Relaxed structures from a DFT study of a Se vacancy near the interface of amorphous Al2O3 on monolayer WSe2

They can include metastable forms and reference structures, such as a clean host or a free molecule. Learned potentials proposed many of the starting structures, and made any amorphous part.

A periodic cell (Al64H8O100Se31W16, charge -2), relaxed in HSE06+D3(BJ):
219
Lattice="13.1978 0 0 0 11.4296 0 0 0 19.3007" pbc="T T T"
Se 3.766 0.676 1.65
Se 7.05 0.687 1.647
Se 7.011 6.429 1.631
Se 5.427 9.163 1.628
Se 0.514 0.64 1.667
Se 10.376 0.685 1.704
Se 2.13 3.627 1.7
Se 8.692 3.551 1.671
Se 12.009 3.569 1.72
Se 5.358 3.667 1.72
Se 0.542 6.353 1.696
Se 10.376 6.421 1.742
Se 2.209 9.093 1.717
Se 12.054 9.229 1.666
Se 8.723 9.256 1.657
W 0.472 2.568 3.329
W 3.73 2.585 3.324
W 7.056 2.592 3.316
W 10.351 2.623 3.333
W 8.68 5.45 3.324
W 3.929 8.069 3.321
W 0.458 8.228 3.341
W 7.083 8.292 3.317
W 10.377 8.341 3.331
W 2.157 11.118 3.307
W 5.412 11.135 3.295
W 8.683 11.145 3.314
W 12.069 11.126 3.316
W 12.034 5.444 3.368
W 2.119 5.46 3.448
W 5.362 5.647 3.352
Se 0.521 0.649 4.946
Se 10.38 0.676 4.914
Se 5.397 3.594 4.937
Se 2.206 9.16 4.913
Se 3.779 0.664 4.955
Se 7.034 0.683 4.956
Se 2.103 3.505 5.006
Se 8.68 3.549 4.975
Se 12.022 3.525 4.992
Se 0.446 6.37 5.043
Se 7.058 6.397 4.992
Se 10.345 6.417 4.964
Se 5.394 9.229 4.957
Se 8.707 9.247 4.965
Se 12.045 9.245 4.985
Se 3.737 6.339 5.114
H 1.477 8.2 7.095
H 1.679 11.236 7.122
Al 10.528 0.482 7.393
H 9.557 6.288 7.394
O 12.24 0.663 7.735
H 7.496 8.613 7.672
O 9.741 10.33 7.724
O 7.008 9.433 7.83
O 1.375 2.212 7.942
O 1.469 10.659 7.862
O 9.483 5.526 7.968
O 1.364 7.781 7.964
O 9.134 1.202 8.086
O 4.256 7.545 8.09
O 6.887 6.158 8.17
O 7.12 3.434 8.291
O 12.05 6.166 8.336
O 12.174 9.107 8.317
O 6.662 0.517 8.373
O 4.309 1.969 8.384
O 11.755 3.416 8.354
Al 8.08 10.958 8.372
Al 12.938 2.229 8.474
O 4.413 4.747 8.499
Al 5.347 8.972 8.459
O 4.261 10.347 8.595
Al 5.42 3.322 8.663
Al 12.897 7.544 8.692
Al 12.994 10.687 8.688
Al 10.979 4.881 8.821
Al 7.975 4.998 8.81
Al 5.372 6.336 8.882
Al 5.076 0.458 8.989
Al 8.333 2.381 9.043
Al 2.753 7.415 8.989
Al 2.632 2.051 9.052
Al 10.634 9.637 9.081
Al 2.484 10.346 9.359
O 9.36 3.756 9.515
O 2.287 5.926 9.77
O 5.92 8.047 9.814
O 11.538 10.977 9.842
O 9.915 8.327 9.914
O 2.778 0.538 10.018
Al 3.565 4.693 10.109
O 0.812 10.14 10.064
O 8.501 10.537 10.088
O 13.173 1.785 10.24
O 2.942 8.723 10.189
O 2.495 3.254 10.383
O 5.403 3.352 10.482
O 0.12 7.494 10.462
O 7.85 1.765 10.596
O 4.902 5.894 10.612
O 5.165 0.646 10.733
O 7.64 5.051 10.653
O 10.69 5.561 10.652
Al 1.02 6.038 11.072
Al 8.652 9.016 11.116
Al 12.005 0.73 11.16
O 0.089 4.51 11.246
Al 9.283 4.477 11.208
Al 10.786 7.316 11.285
Al 8.657 0.334 11.43
Al 0.027 9.284 11.399
Al 6.249 1.851 11.46
Al 0.919 2.849 11.478
Al 6.039 4.757 11.531
Al 5.822 7.754 11.493
Al 3.585 0.648 11.658
O 10.308 0.979 11.695
O 11.548 8.874 11.833
O 9.143 7.485 11.945
Al 3.046 8.724 11.968
O 6.993 8.993 11.981
O 10.48 3.522 12.151
Al 11.761 4.765 12.169
O 12.705 10.881 12.299
O 2.086 6.202 12.404
O 3.672 10.394 12.383
O 7.156 0.476 12.516
O 1.935 1.015 12.545
O 1.377 8.893 12.544
O 9.159 10.129 12.493
O 6.658 3.3 12.602
O 6.483 6.412 12.575
O 4.434 7.839 12.591
O 12.629 1.901 12.659
O 11.714 6.5 12.667
O 4.34 1.925 12.781
O 1.838 3.479 13.02
O 4.587 4.786 12.98
O 8.777 5.146 13.104
Al 8.143 6.779 13.111
Al 10.914 10.046 13.116
Al 10.657 1.976 13.226
Al 0.393 0.556 13.483
Al 7.474 9.707 13.567
Al 2.683 5.126 13.654
Al 5.046 6.49 13.738
O 8.792 2.252 13.769
Al 7.983 3.797 13.832
O 12.269 4.321 13.815
Al 2.793 1.992 13.866
Al 5.25 3.224 13.861
O 10.881 0.126 14.076
Al 7.579 1.044 14.107
Al 4.02 10.424 14.108
Al 0.532 3.573 14.336
Al 11.863 7.131 14.286
O 7.963 8.074 14.302
Al 1.252 9.029 14.28
O 11.027 8.739 14.418
O 5.658 10.022 14.574
O 0.579 10.604 14.71
O 3.409 0.499 14.843
O 1.032 1.908 14.843
O 6.602 4.33 14.808
O 3.615 6.225 14.762
O 2.958 9.149 14.816
O 8.01 10.921 14.764
O 6.206 1.836 14.887
O 3.727 3.239 14.903
O 0.273 7.709 14.922
O 11.052 2.374 14.972
O 1.473 4.929 14.981
Al 11.286 4.114 15.321
O 5.896 6.994 15.361
O 11.169 5.999 15.466
Al 10.741 0.717 15.748
O 9.505 4.226 15.92
Al 7.627 7.689 16.033
O 12.874 3.662 16.218
Al 10.646 8.992 16.157
Al 4.461 6.475 16.265
Al 5.856 10.206 16.348
O 9.043 1.255 16.392
O 12.359 0.604 16.54
Al 6.682 4.738 16.5
O 9.473 7.755 16.525
Al 0.296 10.646 16.53
Al 8.326 10.973 16.514
Al 3.31 0.567 16.611
Al 9.704 5.976 16.635
Al 3.12 9.015 16.632
O 10.013 10.533 16.556
Al 6.171 1.815 16.66
Al 0.428 1.941 16.671
Al 3.693 3.511 16.656
Al 0.972 4.853 16.662
O 7.809 6.033 16.777
Al 0.288 7.863 16.753
O 7.255 9.265 16.767
O 4.902 4.839 16.921
O 12.247 9.121 16.896
O 4.165 10.437 16.921
O 6.683 0.203 17.041
Al 9.058 2.876 17.009
O 1.438 9.236 16.967
O 1.617 0.55 17.062
O 4.424 1.92 17.113
O 7.231 3.159 17.208
O 2.073 3.586 17.247
O 3.855 7.657 17.289
O 0.621 6.341 17.404
O 10.426 5.46 18.123
O 10.324 2.867 18.206
O 12.946 2.241 18.406
H 11.96 2.425 18.395
H 10.476 3.818 18.417
H 10.549 6.064 18.857
H 0.172 2.84 19.031

A periodic cell (Al64H8O100Se31W16, charge -2), relaxed in HSE06+D3(BJ):
219
Lattice="13.1978 0 0 0 11.4296 0 0 0 19.3007" pbc="T T T"
Se 4.035 0.864 1.638
Se 7.315 0.859 1.634
Se 5.623 3.734 1.623
Se 2.473 3.757 1.616
Se 2.419 9.377 1.637
Se 8.948 9.425 1.638
Se 12.293 9.448 1.649
Se 0.758 0.857 1.658
Se 10.632 0.871 1.665
Se 8.965 3.737 1.669
Se 12.288 3.778 1.693
Se 7.195 6.526 1.688
Se 0.885 6.581 1.717
Se 10.643 6.608 1.695
Se 5.574 9.354 1.666
W 0.77 2.795 3.293
W 4.043 2.754 3.317
W 7.313 2.767 3.298
W 10.627 2.781 3.313
W 5.498 5.545 3.344
W 2.655 5.597 3.302
W 8.966 5.631 3.311
W 12.306 5.657 3.33
W 0.759 8.542 3.314
W 7.276 8.474 3.281
W 10.625 8.512 3.302
W 2.404 11.337 3.291
W 5.664 11.333 3.29
W 8.962 11.334 3.29
W 12.29 11.347 3.307
W 3.958 8.432 3.394
Se 0.758 0.89 4.927
Se 7.316 0.855 4.939
Se 12.306 3.737 4.947
Se 0.849 6.565 4.899
Se 7.27 6.558 4.921
Se 5.646 9.432 4.94
Se 8.929 9.414 4.916
Se 4.038 0.851 4.959
Se 10.615 0.86 4.951
Se 2.398 3.747 4.965
Se 5.688 3.703 4.988
Se 8.964 3.727 4.95
Se 10.628 6.607 4.956
Se 2.382 9.472 4.971
Se 12.279 9.452 4.961
Se 4.062 6.6 5.087
H 1.797 10.54 6.946
H 1.327 7.281 7.014
H 9.522 6.178 7.344
H 7.462 8.609 7.615
O 12.379 0.605 7.697
O 6.974 9.416 7.822
O 9.716 10.299 7.767
O 9.438 5.434 7.941
O 1.502 10.475 7.862
Al 10.644 0.433 7.969
O 1.388 2.333 7.95
O 1.296 7.543 7.958
O 4.207 7.522 8.129
O 9.12 1.154 8.231
O 6.845 6.118 8.163
O 7.057 3.4 8.321
O 6.647 0.521 8.379
O 4.28 1.945 8.403
O 11.63 3.233 8.37
O 12.012 6.009 8.387
O 12.138 8.986 8.381
Al 8.05 10.927 8.371
Al 12.966 2.199 8.457
O 4.369 4.741 8.531
Al 5.325 8.941 8.471
O 4.248 10.316 8.634
Al 13.018 10.572 8.588
Al 5.362 3.313 8.677
Al 12.853 7.396 8.727
Al 10.893 4.741 8.826
Al 7.927 4.961 8.812
Al 5.34 6.313 8.888
Al 5.06 0.436 8.992
Al 2.7 7.33 9.016
Al 2.606 2.031 9.066
Al 8.231 2.331 9.095
Al 10.571 9.491 9.065
Al 2.46 10.29 9.379
O 9.288 3.709 9.539
O 11.358 11.058 9.641
O 5.918 8.024 9.815
O 2.306 5.857 9.873
O 9.771 8.24 9.895
O 2.705 0.497 10.009
O 0.722 10.143 10.057
O 8.373 10.497 10.108
O 13.143 1.754 10.235
Al 3.593 4.617 10.188
O 2.851 8.672 10.198
O 2.473 3.193 10.436
O 5.279 3.382 10.513
O 0.114 7.44 10.475
O 4.904 5.916 10.642
O 5.089 0.636 10.737
O 7.742 1.755 10.659
O 7.582 5.021 10.665
O 10.612 5.509 10.665
Al 11.941 0.721 11.128
Al 0.994 5.983 11.115
Al 8.523 8.971 11.111
Al 9.208 4.432 11.234
O 0.04 4.466 11.257
Al 10.672 7.262 11.282
Al 8.554 0.291 11.443
Al 13.166 9.223 11.373
Al 6.144 1.816 11.53
Al 0.89 2.805 11.483
Al 5.734 7.662 11.482
Al 6.005 4.743 11.568
Al 3.504 0.619 11.653
O 10.232 0.926 11.657
O 11.451 8.856 11.721
O 9.056 7.457 11.967
Al 2.969 8.675 11.985
O 6.887 8.929 12.003
O 10.418 3.477 12.156
Al 11.699 4.729 12.162
O 12.604 10.838 12.247
O 3.586 10.361 12.381
O 7.054 0.425 12.547
O 1.852 1.001 12.533
O 1.991 6.205 12.486
O 1.294 8.872 12.543
O 9.064 10.09 12.484
O 12.536 1.849 12.643
O 6.579 3.282 12.63
O 6.413 6.359 12.621
O 4.358 7.795 12.602
O 11.642 6.477 12.653
O 4.28 1.889 12.789
O 1.769 3.453 13.042
O 4.494 4.762 12.996
O 8.709 5.107 13.118
Al 8.07 6.744 13.139
Al 10.826 10.012 13.067
Al 10.582 1.924 13.208
Al 0.3 0.515 13.464
Al 7.362 9.666 13.575
Al 2.61 5.097 13.694
O 8.712 2.206 13.753
O 12.201 4.293 13.812
Al 4.967 6.464 13.769
Al 2.714 1.962 13.873
Al 5.176 3.208 13.886
Al 7.928 3.765 13.882
O 10.794 0.086 14.046
Al 7.504 1.003 14.131
Al 3.933 10.39 14.11
Al 11.785 7.081 14.28
O 7.875 8.04 14.32
Al 1.166 8.983 14.281
Al 0.458 3.545 14.353
O 10.955 8.7 14.371
O 5.566 9.981 14.586
O 0.485 10.562 14.685
O 3.319 0.466 14.842
O 0.94 1.869 14.836
O 6.521 4.305 14.83
O 3.542 6.191 14.797
O 2.872 9.112 14.813
O 7.919 10.871 14.771
O 6.132 1.81 14.904
O 3.648 3.206 14.919
O 0.189 7.661 14.919
O 10.966 2.332 14.956
O 1.398 4.891 15.013
Al 11.198 4.07 15.305
O 5.811 6.971 15.395
O 11.073 5.952 15.455
Al 10.644 0.671 15.722
O 9.39 4.18 15.88
Al 7.54 7.654 16.048
Al 10.559 8.956 16.117
O 12.783 3.62 16.215
Al 4.381 6.443 16.301
O 8.943 1.214 16.365
Al 5.764 10.166 16.362
O 12.261 0.553 16.51
Al 6.596 4.702 16.527
O 9.394 7.717 16.506
O 9.926 10.494 16.53
Al 0.199 10.602 16.511
Al 8.235 10.924 16.519
Al 3.213 0.531 16.613
Al 9.612 5.937 16.628
Al 3.029 8.979 16.634
Al 6.08 1.775 16.676
Al 0.319 1.891 16.668
Al 3.602 3.476 16.677
Al 0.877 4.809 16.687
O 7.727 5.998 16.791
Al 0.193 7.82 16.752
O 7.17 9.231 16.782
O 4.818 4.801 16.946
O 12.154 9.082 16.866
O 1.342 9.194 16.95
O 4.07 10.403 16.92
O 6.594 0.163 17.049
O 1.517 0.506 17.049
Al 8.962 2.832 16.99
O 4.331 1.881 17.119
O 7.146 3.118 17.22
O 1.982 3.547 17.268
O 3.759 7.628 17.311
O 0.504 6.299 17.413
O 10.317 5.406 18.118
O 10.244 2.824 18.163
H 11.8 2.345 18.34
O 12.793 2.167 18.385
H 10.39 3.774 18.391
H 10.503 6.014 18.835
H 13.165 2.786 19.024

A periodic cell (Al64H8O100Se31W16, charge +1, net moment 1 μB), relaxed in HSE06+D3(BJ):
219
Lattice="13.1978 0 0 0 11.4296 0 0 0 19.3007" pbc="T T T"
Se 0.559 0.76 1.648
Se 3.815 0.792 1.629
Se 7.103 0.754 1.609
Se 10.431 0.775 1.634
Se 10.438 6.514 1.643
Se 5.413 9.267 1.645
Se 8.757 9.334 1.628
Se 12.096 9.331 1.642
Se 8.754 3.64 1.655
Se 2.219 3.716 1.658
Se 5.424 3.704 1.668
Se 12.072 3.661 1.673
Se 0.61 6.474 1.675
Se 7.028 6.474 1.652
Se 2.225 9.252 1.651
W 7.107 2.638 3.284
W 0.547 2.701 3.294
W 3.813 2.703 3.31
W 10.415 2.684 3.291
W 12.075 5.543 3.312
W 5.323 5.616 3.319
W 8.796 5.567 3.285
W 3.825 8.246 3.332
W 0.555 8.37 3.304
W 7.091 8.376 3.284
W 10.418 8.399 3.291
W 2.203 11.228 3.283
W 5.452 11.248 3.275
W 12.088 11.246 3.284
W 8.763 11.252 3.276
W 2.275 5.58 3.36
Se 0.55 0.774 4.915
Se 3.824 0.772 4.943
Se 7.107 0.754 4.941
Se 10.423 0.768 4.926
Se 8.754 3.636 4.929
Se 5.472 3.665 4.936
Se 7.084 6.472 4.927
Se 2.222 9.311 4.937
Se 5.426 9.327 4.928
Se 8.75 9.339 4.919
Se 12.084 9.348 4.937
Se 12.076 3.628 4.951
Se 2.168 3.66 4.98
Se 0.545 6.459 4.965
Se 10.424 6.508 4.958
Se 3.814 6.476 5.097
H 1.47 8.251 7.206
H 1.719 11.283 7.215
H 9.573 6.309 7.513
O 12.354 0.632 7.693
H 7.463 8.505 7.801
O 6.992 9.352 7.809
O 9.737 10.295 7.772
O 1.504 10.566 7.822
O 1.433 2.199 7.903
O 9.486 5.463 7.95
O 1.373 7.691 7.985
Al 10.649 0.419 8.084
O 6.9 6.142 8.147
O 4.259 7.527 8.111
O 9.128 1.163 8.22
O 6.637 0.445 8.293
O 11.727 3.311 8.346
O 7.106 3.407 8.317
O 12.048 6.079 8.324
O 12.18 9.019 8.344
O 4.321 1.954 8.387
Al 8.059 10.897 8.387
Al 13.002 2.208 8.461
O 4.428 4.747 8.517
Al 5.343 8.955 8.509
O 4.246 10.321 8.604
Al 13.026 10.616 8.625
Al 5.412 3.313 8.711
Al 12.912 7.44 8.727
Al 10.965 4.796 8.841
Al 7.972 4.978 8.827
Al 5.397 6.324 8.903
Al 5.081 0.431 8.981
Al 2.768 7.362 9.039
Al 2.648 2.034 9.07
Al 8.3 2.366 9.115
Al 10.607 9.467 9.059
Al 2.478 10.306 9.385
O 9.352 3.728 9.541
O 11.385 11.052 9.655
O 2.317 5.874 9.822
O 5.949 8.021 9.834
O 9.809 8.223 9.89
O 2.742 0.506 10.012
O 0.759 10.111 10.042
O 8.409 10.491 10.111
O 13.181 1.748 10.221
Al 3.614 4.642 10.165
O 2.925 8.697 10.213
O 2.493 3.217 10.402
O 5.318 3.381 10.522
O 0.143 7.438 10.475
O 7.764 1.74 10.633
O 4.925 5.913 10.641
O 5.13 0.632 10.721
O 7.622 5.028 10.661
O 10.679 5.524 10.654
Al 1.038 5.987 11.113
Al 8.58 8.974 11.134
Al 11.986 0.744 11.161
Al 9.264 4.461 11.243
O 0.092 4.466 11.26
Al 10.735 7.268 11.293
Al 8.592 0.293 11.448
Al 0.016 9.221 11.388
Al 6.174 1.815 11.532
Al 0.935 2.803 11.498
Al 5.789 7.686 11.512
Al 6.035 4.751 11.576
Al 3.555 0.617 11.658
O 10.27 0.946 11.655
O 11.494 8.87 11.713
O 9.12 7.464 11.982
Al 3.028 8.678 12.003
O 6.946 8.941 12.019
O 10.469 3.49 12.161
Al 11.76 4.73 12.175
O 12.664 10.846 12.244
O 3.636 10.368 12.393
O 7.095 0.441 12.545
O 1.903 1.022 12.527
O 2.075 6.203 12.456
O 1.347 8.869 12.545
O 9.115 10.106 12.489
O 12.593 1.859 12.633
O 6.63 3.286 12.625
O 6.471 6.369 12.623
O 4.419 7.806 12.63
O 11.708 6.481 12.656
O 4.342 1.894 12.783
O 1.834 3.467 13.048
O 4.561 4.771 13.014
O 8.766 5.113 13.109
Al 10.873 10.02 13.072
Al 10.622 1.938 13.221
Al 8.129 6.753 13.152
Al 0.357 0.522 13.463
Al 7.412 9.669 13.601
Al 2.682 5.117 13.695
O 8.765 2.214 13.777
Al 7.966 3.767 13.845
O 12.262 4.294 13.825
Al 5.042 6.469 13.792
Al 2.778 1.975 13.869
Al 5.232 3.216 13.897
O 10.85 0.101 14.042
Al 7.539 1.015 14.125
Al 3.993 10.4 14.117
Al 11.854 7.088 14.281
O 7.934 8.046 14.34
Al 1.225 8.994 14.28
Al 0.532 3.569 14.357
O 11.026 8.709 14.37
O 5.624 9.985 14.599
O 0.541 10.57 14.691
O 3.372 0.479 14.841
O 0.98 1.878 14.834
O 6.601 4.317 14.835
O 3.614 6.203 14.818
O 2.926 9.124 14.823
O 7.968 10.895 14.782
O 6.177 1.824 14.91
O 3.702 3.216 14.932
O 0.26 7.667 14.93
O 11.031 2.337 14.976
O 1.457 4.924 15.015
Al 11.266 4.08 15.318
O 5.901 6.954 15.432
O 11.161 5.967 15.471
Al 10.686 0.667 15.722
O 9.496 4.201 15.952
Al 7.62 7.658 16.077
Al 10.619 8.965 16.108
O 12.868 3.626 16.238
Al 4.454 6.451 16.324
O 9.025 1.223 16.424
Al 5.822 10.18 16.371
O 12.292 0.532 16.53
Al 6.684 4.726 16.528
O 9.466 7.726 16.515
O 9.976 10.493 16.525
Al 0.249 10.592 16.512
Al 8.29 10.938 16.527
Al 3.264 0.552 16.608
Al 0.314 1.861 16.617
Al 3.088 8.987 16.633
Al 6.135 1.794 16.679
Al 3.682 3.516 16.689
Al 0.953 4.847 16.691
Al 9.72 5.955 16.668
Al 0.241 7.831 16.747
O 7.228 9.242 16.805
O 7.829 6.001 16.866
O 12.21 9.095 16.875
O 4.122 10.418 16.935
Al 9.028 2.847 17.019
O 4.914 4.818 16.971
O 1.401 9.194 16.981
O 6.649 0.181 17.068
O 1.56 0.533 17.053
O 4.383 1.899 17.139
O 7.208 3.13 17.237
O 3.807 7.635 17.331
O 2.115 3.711 17.36
O 0.426 6.295 17.451
O 10.565 5.531 18.159
H 11.485 5.815 18.159
O 10.253 2.903 18.27
O 12.858 2.19 18.387
H 11.872 2.399 18.36
H 10.45 3.861 18.405
H 0.09 2.898 18.876

A periodic cell (Al64H8O100Se32W16), relaxed in r2SCAN+rVV10:
220
Lattice="13.1978 0 0 0 11.4296 0 0 0 19.3007" pbc="T T T"
Se 0.547 0.798 1.626
Se 3.833 0.811 1.585
Se 7.145 0.822 1.597
Se 2.174 3.659 1.597
Se 5.49 3.657 1.599
Se 8.786 3.682 1.634
Se 0.516 6.521 1.602
Se 3.831 6.503 1.563
Se 7.144 6.512 1.581
Se 10.429 6.549 1.643
Se 2.176 9.379 1.578
Se 5.483 9.387 1.562
Se 8.791 9.393 1.588
Se 12.08 9.393 1.601
Se 10.441 0.829 1.653
Se 12.064 3.704 1.669
W 5.482 5.573 3.249
W 3.837 8.41 3.222
W 7.126 8.425 3.233
W 5.484 11.289 3.249
W 0.54 2.719 3.289
W 3.83 2.712 3.263
W 7.137 2.717 3.284
W 10.426 2.748 3.315
W 2.186 5.569 3.252
W 8.776 5.585 3.291
W 12.082 5.597 3.308
W 0.533 8.426 3.259
W 10.433 8.451 3.281
W 2.201 11.28 3.263
W 8.763 11.279 3.278
W 12.111 11.277 3.289
Se 0.569 0.809 4.932
Se 3.845 0.807 4.93
Se 7.114 0.806 4.941
Se 10.434 0.801 4.933
Se 2.195 3.676 4.943
Se 5.474 3.675 4.933
Se 0.553 6.527 4.94
Se 3.834 6.52 4.909
Se 7.111 6.542 4.926
Se 2.209 9.356 4.902
Se 5.466 9.37 4.893
Se 8.749 9.361 4.915
Se 12.097 9.376 4.947
Se 8.762 3.687 4.974
Se 12.097 3.687 4.976
Se 10.425 6.556 4.958
H 1.453 8.32 7.195
H 1.668 11.362 7.245
Al 10.548 0.47 7.5
H 9.572 6.348 7.497
O 12.284 0.624 7.69
O 9.738 10.302 7.703
H 7.48 8.505 7.763
O 7.006 9.355 7.798
O 1.47 10.62 7.837
O 1.399 2.159 7.9
O 9.489 5.506 7.951
O 1.365 7.749 7.972
O 9.111 1.177 8.102
O 6.894 6.148 8.134
O 4.259 7.522 8.083
O 6.63 0.443 8.303
O 11.73 3.345 8.293
O 7.113 3.411 8.294
O 12.068 6.096 8.297
O 12.164 9.052 8.303
O 4.308 1.949 8.381
Al 8.061 10.903 8.36
Al 12.957 2.194 8.457
O 4.421 4.737 8.506
Al 5.346 8.952 8.482
O 4.239 10.315 8.586
Al 5.415 3.302 8.69
Al 12.89 7.486 8.701
Al 12.988 10.639 8.676
Al 10.977 4.824 8.814
Al 7.976 4.986 8.805
Al 5.385 6.319 8.883
Al 5.067 0.425 8.979
Al 2.76 7.376 9.003
Al 2.631 2.025 9.06
Al 8.329 2.365 9.065
Al 10.615 9.579 9.066
Al 2.471 10.305 9.374
O 9.367 3.732 9.509
O 2.293 5.886 9.784
O 5.944 8.023 9.822
O 11.495 10.975 9.779
O 9.868 8.273 9.886
O 2.752 0.504 10.018
Al 3.585 4.655 10.142
O 0.789 10.087 10.055
O 8.458 10.5 10.08
O 13.172 1.75 10.218
O 2.942 8.684 10.205
O 2.486 3.22 10.392
O 5.356 3.357 10.507
O 0.103 7.447 10.467
O 7.8 1.739 10.596
O 7.633 5.03 10.649
O 10.692 5.53 10.639
O 4.915 5.901 10.629
O 5.147 0.622 10.723
Al 11.98 0.706 11.141
Al 1.019 6.001 11.085
Al 8.605 8.976 11.114
Al 9.278 4.454 11.216
O 0.088 4.47 11.251
Al 10.764 7.279 11.279
Al 8.619 0.3 11.433
Al 0.011 9.239 11.406
Al 6.206 1.823 11.501
Al 0.916 2.804 11.496
Al 5.8 7.699 11.506
Al 6.042 4.746 11.562
Al 3.568 0.61 11.664
O 10.28 0.946 11.681
O 11.512 8.853 11.795
O 9.126 7.454 11.951
Al 3.031 8.666 11.993
O 6.959 8.954 12.008
O 10.475 3.486 12.148
Al 11.76 4.732 12.176
O 12.686 10.849 12.28
O 2.08 6.203 12.425
O 3.65 10.357 12.398
O 7.122 0.456 12.534
O 1.918 1.001 12.549
O 9.125 10.098 12.491
O 12.611 1.869 12.646
O 6.648 3.289 12.626
O 6.484 6.371 12.615
O 4.428 7.803 12.633
O 1.354 8.861 12.556
O 11.705 6.473 12.668
O 4.344 1.894 12.792
O 1.836 3.465 13.046
O 4.568 4.77 13.014
O 8.79 5.115 13.119
Al 8.15 6.751 13.145
Al 10.882 10.012 13.105
Al 10.64 1.94 13.229
Al 0.367 0.519 13.482
Al 7.445 9.665 13.597
Al 2.681 5.121 13.682
O 8.782 2.219 13.79
O 12.26 4.294 13.829
Al 5.054 6.471 13.792
Al 2.786 1.967 13.886
Al 5.242 3.209 13.898
Al 7.983 3.774 13.861
O 10.86 0.094 14.073
Al 7.558 1.013 14.128
Al 4.004 10.387 14.127
Al 11.857 7.09 14.294
O 7.956 8.039 14.343
Al 1.235 8.992 14.294
Al 0.532 3.564 14.357
O 11.019 8.704 14.412
O 5.638 9.974 14.614
O 0.553 10.569 14.726
O 6.605 4.319 14.847
O 3.614 6.206 14.813
O 2.936 9.115 14.848
O 7.989 10.889 14.789
O 3.388 0.467 14.864
O 6.189 1.815 14.919
O 1.001 1.883 14.859
O 3.713 3.212 14.942
O 11.043 2.339 14.989
O 1.458 4.929 15.013
O 0.268 7.666 14.952
Al 11.271 4.082 15.334
O 5.903 6.963 15.438
O 11.167 5.97 15.49
Al 10.705 0.674 15.752
O 9.489 4.2 15.957
Al 7.626 7.651 16.087
O 12.864 3.635 16.248
Al 10.626 8.962 16.151
Al 4.451 6.447 16.326
O 9.026 1.223 16.429
Al 5.829 10.166 16.392
Al 6.684 4.717 16.548
O 9.468 7.723 16.55
Al 8.3 10.935 16.544
Al 3.28 0.539 16.636
O 12.312 0.551 16.565
O 9.989 10.496 16.563
Al 0.263 10.599 16.551
Al 6.145 1.785 16.694
Al 0.354 1.883 16.656
Al 3.684 3.502 16.7
Al 0.954 4.845 16.692
Al 9.723 5.951 16.685
Al 3.094 8.98 16.663
Al 0.252 7.831 16.775
O 7.241 9.233 16.818
O 7.828 5.995 16.881
O 12.218 9.094 16.911
Al 9.034 2.844 17.035
O 4.908 4.814 16.98
O 1.411 9.194 17.018
O 4.134 10.405 16.968
O 6.656 0.171 17.08
O 1.579 0.528 17.085
O 4.395 1.894 17.156
O 7.213 3.125 17.256
O 2.092 3.659 17.34
O 3.805 7.616 17.356
O 0.451 6.291 17.472
O 10.573 5.499 18.165
H 11.483 5.82 18.214
O 10.293 2.879 18.256
O 12.89 2.218 18.409
H 11.892 2.408 18.372
H 10.486 3.84 18.415
H 0.104 2.942 18.901
